Computed values

| formula | case | functional | remark | lower-bound log₁₀ uptake-rate ratio, NiSi(010)/SiO2, at 250 °C | lower-bound log₁₀ uptake-rate ratio, NiSi(010)/SiO2, at 350 °C | upper-bound log10 uptake-rate ratio NiSi(010)/SiO2 at 250 °C | upper-bound log10 uptake-rate ratio NiSi(010)/SiO2 at 350 °C |
|---|---|---|---|---|---|---|---|
| bare NiSi(010), in the setting Pnma, whose b is the shortest axis versus amorphous SiO2 with 4.1 OH per nm² | initial uptake of HfCl4 with no inhibitor, precursor partial pressure 10 Pa | transition-state theory on rev-vdW-DF2//r²SCAN+rVV10 (no better than guessing on published processes) | this method missed its lab check on sticking probabilities; first steps on ideal surfaces, not a film's selectivity; one patch of a glass that a learned potential made; the limits are for a further step that takes 1 s or no time; the slab has a lower form; this approach missed its lab check on selectivity; uptake on NiSi(010) may be too high | -5.1 | -6.3 | 0.4 | 1.0 |